r²SCAN+rVV10 run on MgCp2 adsorbed on amorphous Al2O3 with 7.2 F per nm², coverage 0.90 per nm², intact (remark: not checked against measurements; partly dissociated, with a bond stretched by over 18%; one small patch, and a learned potential made the glass; the surface is metastable, as it has a lower form; a bond of the surface opens) finished: adsorption energy (negative if bound) = -1.80 eV
RPBE//rev-vdW-DF2 run on adsorbed atomic I on Si-terminated TaSi2(10-12) precovered with CH3 at 7.9 × 10¹⁴ cm⁻², 1.53 nm² surface supercell (remark: the same calculation in rev-vdW-DF2 missed its lab check on clean surfaces; the surface itself rearranges; an adsorbed state may be short-lived; the layer has a lower arrangement that the search missed) finished: adsorption energy (negative if bound) = -1.40 eV, change in adsorption energy from the clean surface (positive if weaker) = 0.64 eV
rev-vdW-DF2//r²SCAN+rVV10 run on PH3/α-cristobalite SiO2(101) with 4.9 NH2 nm⁻², coverage 0.61 × 10¹⁴ cm⁻², molecular state (remark: not checked against measurements; the surface is metastable, as it has a lower form) finished: adsorption energy (negative if bound) = -0.26 eV
RPBE//rev-vdW-DF2 run on Mo((CH3)3CN)2(N(CH3)2)2 adsorbed on Mo(321) precovered with 16.2 B per nm², 1.67 nm² surface supercell (remark: the same calculation in rev-vdW-DF2 missed its lab check on clean surfaces; an adsorbed state may be short-lived) finished: adsorption energy (negative if bound) = -0.66 eV
rev-vdW-DF2 run on CH3CH2I(ads) on Ru(0001) at a preadsorbed DMBD coverage of 1.3 nm⁻², 1.59 nm² cell, dmbd: 2,3-dimethylbutadiene (remark: this method missed its lab check on clean surfaces) finished: adsorption energy (negative if bound) = -1.28 eV
rev-vdW-DF2 run on Ir(MeCp)(chd) adsorbed on Ir(100), chd: 1,3-cyclohexadiene (remark: this method missed its lab check; an adsorbate's ring lies on the surface, and has nearly left its metal) finished: adsorption energy (negative if bound) = -4.62 eV, formation energy (against Ir(s), CH4(g) and H2(g)) = 8.96 eV
rev-vdW-DF2//r²SCAN+rVV10 run on CF2 adsorbed on GaAs(110) with one OH on each top Ga and one H on each top As, coverage 0.74 × 10¹⁴ cm⁻², molecular state (remark: not checked against measurements; the surface is metastable, as it has a lower form; at best metastable, as a reacted form is lower in r2SCAN+rVV10; a bond of the surface opens) finished: adsorption energy (negative if bound) = -1.01 eV
RPBE-D3//r²SCAN+rVV10 run on MoCl5 adsorbed on fluorinated bixbyite Y2O3(111), with 3.1 bridging F per nm², coverage 0.52 per nm², intact (remark: not checked against measurements) finished: adsorption energy (negative if bound) = -2.76 eV
HSE06-D3//r²SCAN+rVV10 run on Ti(NMe2)4 adsorbed on Si(110), with one H on each top Si atom, coverage 0.80 × 10¹⁴ cm⁻², molecular state (remark: not checked against measurements) finished: adsorption energy (negative if bound) = -0.68 eV
optB88-vdW//rev-vdW-DF2 run on SiH4 adsorbed on an IrSi(011) slab (axes b < a < c), Si-terminated and precovered with 5.7 F per nm², 1.57 nm² surface supercell (remark: the same calculation in rev-vdW-DF2 missed its lab check on clean surfaces; the surface itself rearranges; an adsorbed state may be short-lived; it may split as it lands; the layer has a lower arrangement that the search missed) finished: adsorption energy (negative if bound) = -0.58 eV
RPBE-D3//r²SCAN+rVV10 run on Ta(NMe2)5 adsorbed on bare In0.5Ga0.5As(110), coverage 0.51 × 10¹⁴ cm⁻², molecular state (remark: the same calculation in r2SCAN+rVV10 missed its lab check; the alloy is an ordered stand-in) finished: adsorption energy (negative if bound) = -0.88 eV
optB88-vdW//rev-vdW-DF2 run on SiCl2F2 adsorbate on the Co/Si-terminated CoSi2(110) facet (remark: the same calculation in rev-vdW-DF2 missed its lab check) finished: adsorption energy (negative if bound) = -0.44 eV, formation energy (against HF(g), SiH4(g), HCl(g) and H2(g)) = -4.73 eV